{"formula": "monoclinic In3AlB2N6", "sg": "Cm, #8", "xc": "LAK", "hole effective mass (harmonic mean over directions) [mₑ]": 0.417}
{"formula": "PbSnBr2I2", "sg": "Pm", "xc": "LDA", "remark": "doubtful", "hole effective mass (harmonic mean over directions) [mₑ]": 2.428}
{"formula": "cubic CaCo2S4", "sg": "Fd-3m, #227", "xc": "TASK", "remark": "doubtful", "hole effective mass (harmonic mean over directions) [mₑ]": 1.763}
{"formula": "ZnSe", "xc": "r2SCAN", "hole effective mass (harmonic mean over directions) [mₑ]": 0.281, "observed": "hole mass = 0.6 m_e (zincblende, 300 K)"}
{"formula": "orthorhombic Ga2AlN3", "sg": "Imm2, #44", "case": "-1% uniaxial deformation along [010]", "xc": "r2SCAN+rVV10+SOC", "hole effective mass (harmonic mean over directions) [mₑ]": 0.527, "E(ε) − E(0) [meV atom⁻¹]": 1.080, "stress along the uniaxial loading direction (positive for tension) [GPa]": -3.165}
{"formula": "ScGa2AlO6", "sg": "R3", "xc": "PBEsol", "remark": "doubtful", "hole effective mass (harmonic mean over directions) [mₑ]": 1.853}
{"formula": "tetragonal PbTiO2Se", "sg": "P4mm, #99", "xc": "AM05", "hole effective mass (harmonic mean over directions) [mₑ]": 0.561}
{"formula": "Mg2SnSiO6", "sg": "R3", "xc": "PBEsol", "hole effective mass (harmonic mean over directions) [mₑ]": 2.012}
{"formula": "rhombohedral YSc3GaN5", "sg": "R3m, #160", "xc": "PBEsol", "remark": "doubtful: the gap is so narrow that the bands may be inverted", "hole effective mass (harmonic mean over directions) [mₑ]": 0.601}
{"formula": "monoclinic Ge4SSe2Te", "sg": "Pm, #6", "xc": "PBE", "hole effective mass (harmonic mean over directions) [mₑ]": 0.487}
{"formula": "rhombohedral ordered Mg0.5Zn0.5O", "sg": "R-3m, #166", "xc": "RPBE", "hole effective mass (harmonic mean over directions) [mₑ]": 1.240}
{"formula": "orthorhombic ordered Si0.5Ge0.5", "sg": "Imm2, #44", "case": "biaxially strained by +1% in the (010) plane", "xc": "vdW-DF2", "hole effective mass (harmonic mean over directions) [mₑ]": 0.139}
{"formula": "orthorhombic CdCO3", "sg": "Pnma, #62", "case": "in the SrCO3 lattice", "xc": "PBEsol", "remark": "doubtful", "hole effective mass (harmonic mean over directions) [mₑ]": 3.471}
{"formula": "trigonal W2Mo2SeTe7", "sg": "P3m1, #156", "xc": "PBE", "hole effective mass (harmonic mean over directions) [mₑ]": 1.307}
{"formula": "monoclinic Sn2Ge2SeS2Te", "sg": "Pm, #6", "case": "-0.8% uniaxial deformation along [001]", "xc": "LDA", "remark": "doubtful: the k-points may have missed a band edge, or a crossing of bands", "hole effective mass (harmonic mean over directions) [mₑ]": 0.401}
{"formula": "trigonal K3Sb2Cl9", "sg": "P321, #150", "xc": "optB88-vdW", "hole effective mass (harmonic mean over directions) [mₑ]": 0.865}
{"formula": "InGa3O6", "sg": "R3", "case": "+3% biaxial strain in the (0001) plane", "xc": "LDA", "hole effective mass (harmonic mean over directions) [mₑ]": 1.868, "E(ε) − E(0) [meV atom⁻¹]": 23.57, "half-trace of the in-plane stress tensor (compression negative) [GPa]": 12.32}
{"formula": "InAuS3", "sg": "Cc", "case": "-1.5% biaxial strain in the (001) plane", "xc": "PBEsol", "remark": "doubtful", "hole effective mass (harmonic mean over directions) [mₑ]": 1.442}
{"formula": "pyrophanite (MnTiO3)", "sg": "R-3, #148", "xc": "PBE", "hole effective mass (harmonic mean over directions) [mₑ]": 2.694, "highest spin moment of any atom [μ_B]": 4.306, "observed": "ordered moment = 4.55 μB (trigonal, for Mn, 4.2 K)"}
{"formula": "orthorhombic MgZn2O3", "sg": "Imm2, #44", "case": "under 5 GPa pressure", "xc": "vdW-DF-cx", "hole effective mass (harmonic mean over directions) [mₑ]": 0.689}
{"formula": "CdZnSeTe", "sg": "P3m1", "xc": "LDA", "hole effective mass (harmonic mean over directions) [mₑ]": 0.184}
{"formula": "monoclinic ScNbO4", "sg": "P2_1/c, #14", "xc": "vdW-DF", "hole effective mass (harmonic mean over directions) [mₑ]": 1.005}
{"formula": "Na2WO4", "sg": "Fd-3m", "xc": "PBE", "hole effective mass (harmonic mean over directions) [mₑ]": 4.651}
{"formula": "rhombohedral ScAlO3", "sg": "R32, #155", "xc": "PW91", "remark": "doubtful", "hole effective mass (harmonic mean over directions) [mₑ]": 1.764}
{"formula": "Ruddlesden-Popper Sr2MnO4", "xc": "PBE", "remark": "doubtful", "hole effective mass (harmonic mean over directions) [mₑ]": 1.842}
{"formula": "monoclinic BaO6BrCl", "sg": "Cc, #9", "case": "biaxially strained by +1.6% in the (010) plane", "xc": "PBE+D3", "remark": "doubtful", "hole effective mass (harmonic mean over directions) [mₑ]": 6.223}
{"formula": "monoclinic YScAlInN4", "sg": "Cm, #8", "case": "uniaxially strained by +2.4% along [001], zero transverse strain", "xc": "PBE", "remark": "doubtful", "hole effective mass (harmonic mean over directions) [mₑ]": 0.467}
{"formula": "hexagonal Sc2LuAlO6", "sg": "P-6m2, #187", "xc": "PBEsol", "hole effective mass (harmonic mean over directions) [mₑ]": 1.148}
{"formula": "trigonal Cd3Be3S5Se", "sg": "P3m1, #156", "case": "+2% uniaxial deformation along [0001]", "xc": "LDA", "hole effective mass (harmonic mean over directions) [mₑ]": 0.500}
{"formula": "orthorhombic SnGe2N4", "sg": "Imma, #74", "case": "biaxially strained by +1% in the (001) plane", "xc": "PBE", "hole effective mass (harmonic mean over directions) [mₑ]": 0.708}
{"formula": "GeSi3O8", "sg": "P3", "case": "at 3 GPa", "xc": "r2SCAN+D3(BJ)", "hole effective mass (harmonic mean over directions) [mₑ]": 1.867}
{"formula": "rhombohedral LiBiSn2O6", "sg": "R3, #146", "case": "under 6 GPa pressure", "xc": "PBE", "hole effective mass (harmonic mean over directions) [mₑ]": 1.548}